Calculated properties

DFT-r2SCAN gives Ba2CuIO6 [I4/mmm] a mean Ba Bader volume of 21.7 Å³, a mean Cu Bader volume of 10.0 Å³, a mean I Bader volume of 9.3 Å³ and a mean O Bader volume of 12.7 Å³.

DFT-r2SCAN gives Hf5YN6 [C2/m, monoclinic] a Hf–N nearest-neighbor distance of 2.22 Å and an Y–N nearest-neighbor distance of 2.35 Å.